{"compound": "Ta2Sn", "space_group": "P63/mmc", "method": "HSEsol+SOC", "remark": "without LO-TO splitting", "highest phonon wavenumber at q = 0 (without LO–TO splitting) [cm-1]": 224}
{"compound": "Zr2TaRu6Sn3", "space_group": "Cmmm", "method": "r2SCAN", "remark": "without LO-TO splitting", "highest phonon wavenumber at q = 0 (without LO–TO splitting) [cm-1]": 244}